Computed values

## delafossite CuAlO2 [R-3m]
DFT (PBEsol) results
mean electron mass: 0.68 m_e

## CsBe2BO3F2 [R32, no. 155]
r²SCAN+D3(BJ) results
mean electron mass: 0.50 m_e

## Zr2SiGeO8 [Imm2, no. 44]
LAK results
mean electron mass: 0.57 m_e

## SrTi2SnO6 [P4/mmm, no. 123]
SCAN results
remark: doubtful
mean electron mass: 0.65 m_e

## cesium sodium yttrium chloride [Fm-3m, no. 225]
r2SCAN meta-GGA results
mean electron mass: 1.46 m_e

## WGe3O8 [C2, no. 5]
DFT (PBEsol) results
mean electron mass: 0.84 m_e

## Cd2Zn3S3Se2 [R3m, no. 160]
DFT (PBEsol) results
mean electron mass: 0.11 m_e

## GeBi3SbTe7 [P3m1], +1.2% biaxial strain in the (0001) plane
DFT-LDA results
mean electron mass: 0.12 m_e

## MgSn5O6 [Pm, no. 6], under an applied pressure of 5 GPa
TPSS results
mean electron mass: 0.48 m_e

## CdZn5S4Se2 [P3m1]
DFT (PBE) results
mean electron mass: 0.13 m_e

## CsLiSnN2 [P-4m2, no. 115], (001) in-plane biaxial strain of +1%
PBEsol+D3(BJ) results
mean electron mass: 0.21 m_e

## LiHNb2O6 [R3, no. 146]
DFT (PBE) results
remark: doubtful
mean electron mass: 1.78 m_e

## MgHg3Se4 [Pm], on the lattice of MgHg3S4
DFT (PBEsol) results
remark: doubtful: the gap is so narrow that the bands may be inverted
mean electron mass: 0.07 m_e

## Hf2SnSiO8 [I-4m2, no. 119], (100) in-plane biaxial strain of +2%
r2SCAN meta-GGA results
mean electron mass: 0.60 m_e

## Pb2HfTiO6 [R3m, no. 160]
r2SCAN meta-GGA results
mean electron mass: 1.41 m_e

## Sn2SSe [Pmn21]
rVV10 results
mean electron mass: 0.21 m_e